Ge3Cl8 (P21/c), +1.6% uniaxial strain along [010]
functional: rev-vdW-DF2
cell volume per atom: 24.6 A^3/atom